When a surface Hf atom (bonded to 6 O, and to I of the adsorbate; 1.3 Å below the adsorbate-free surface's top heavy atom; one of 4 alike) beside reacted SiI4 (split into I3Si (on Hf and O) and I (on Hf)) on bare m-HfO2(-111) surface (adsorbed at an areal density of 0.76/nm²) is calculated with PBEsol ΔSCF on r2SCAN+rVV10 geometries (remark: its lab check passed, but had no case like this; other products may be lower; less sure for a transition metal in a compound), the core-level Hf 4f7/2 binding-energy shift (relative to the substrate's own line) is -0.08 eV.